Computed values

[r²SCAN+rVV10] NH₄In(HPO₃)₂ in P6₃mc, no. 186: In 5p electron count per atom (filled states) = 0.8, DOS-weighted average of E − E_VBM over occupied In 5p states = -4.75 eV, P 3p electron count per atom (filled states) = 1.5, DOS-weighted average of E − E_VBM over occupied P 3p states = -5.20 eV, O 2p electron count per atom (filled states) = 5.0, DOS-weighted average of E − E_VBM over occupied O 2p states = -2.60 eV
[DFT (r2SCAN)] Ba₆Ag₅Ga in Immm, no. 71: Ga 4p electron count per atom (filled states) = 3.2, barycentre of the filled part of the Ga 4p band referenced to the Fermi energy = -0.78 eV
[r²SCAN+rVV10] Ba₂BiScS₅ in Cmc2₁, no. 36: Ba 5p electron count per atom (filled states) = 6.0, DOS-weighted average of E − E_VBM over occupied Ba 5p states = -12.73 eV, Bi 6s electron count per atom (filled states) = 1.9, DOS-weighted average of E − E_VBM over occupied Bi 6s states = -10.51 eV, Bi 6p electron count per atom (filled states) = 2.2, Sc 3d electron count per atom (filled states) = 1.6
[DFT (r2SCAN)] La₃Rh₄Sn₂ in C2/m, no. 12: Sn 5s electron count per atom (filled states) = 1.3, barycentre of the filled part of the Sn 5s band referenced to the Fermi energy = -8.08 eV, Sn 5p electron count per atom (filled states) = 2.7, barycentre of the filled part of the Sn 5p band referenced to the Fermi energy = -2.95 eV
[DFT (r2SCAN)] Rb₂CaPuO₆ in Fm3̄m, no. 225: Rb 4p electron count per atom (filled states) = 5.9, DOS-weighted average of E − E_VBM over occupied Rb 4p states = -8.60 eV, Pu 6d electron count per atom (filled states) = 1.7, DOS-weighted average of E − E_VBM over occupied Pu 6d states = -2.92 eV, Pu 5f electron count per atom (filled states) = 4.7, DOS-weighted average of E − E_VBM over occupied Pu 5f states = -2.19 eV
[DFT (r2SCAN)] CrPt9Sn2 in P4/mmm: Sn 5p electron count per atom (filled states) = 2.5, barycentre of the filled part of the Sn 5p band referenced to the Fermi energy = -5.36 eV
[DFT (r2SCAN)] Ti₃CuAl₂N in Fd3̄m, no. 227: N 2p electron count per atom (filled states) = 4.1, barycentre of the filled part of the N 2p band referenced to the Fermi energy = -4.93 eV
[DFT (r2SCAN)] Ag₂Cr₂O₇ (silver dichromate) in P1̄, no. 2: Ag 4d electron count per atom (filled states) = 9.8, DOS-weighted average of E − E_VBM over occupied Ag 4d states = -1.55 eV, Cr 3d electron count per atom (filled states) = 3.9, DOS-weighted average of E − E_VBM over occupied Cr 3d states = -4.69 eV, O 2p electron count per atom (filled states) = 4.7, DOS-weighted average of E − E_VBM over occupied O 2p states = -3.56 eV
[DFT (r2SCAN)] CaPd₇Au₄ in P1̄, no. 2: Pd 4d electron count per atom (filled states) = 9.5, barycentre of the filled part of the Pd 4d band referenced to the Fermi energy = -2.09 eV, Au 5d electron count per atom (filled states) = 9.7, barycentre of the filled part of the Au 5d band referenced to the Fermi energy = -4.04 eV
[r²SCAN+U] FeTiIrO₆ in P3̄1c, no. 163: O 2p electron count per atom (filled states) = 4.9, barycentre of the filled part of the O 2p band referenced to the Fermi energy = -4.18 eV
[DFT (r2SCAN)] YBi2O4Se in P4/mmm: Y 4d electron count per atom (filled states) = 1.1, barycentre of the filled part of the Y 4d band referenced to the Fermi energy = -3.28 eV, Bi 6s electron count per atom (filled states) = 1.7, barycentre of the filled part of the Bi 6s band referenced to the Fermi energy = -8.65 eV, Bi 6p electron count per atom (filled states) = 1.5, barycentre of the filled part of the Bi 6p band referenced to the Fermi energy = -3.69 eV
[DFT (r2SCAN)] LaCoCu in P2₁/c, no. 14: La 5d electron count per atom (filled states) = 2.5, barycentre of the filled part of the La 5d band referenced to the Fermi energy = -2.25 eV, La 4f electron count per atom (filled states) = 0.2, barycentre of the filled part of the La 4f band referenced to the Fermi energy = -1.62 eV, Co 3d electron count per atom (filled states) = 7.8, barycentre of the filled part of the Co 3d band referenced to the Fermi energy = -1.95 eV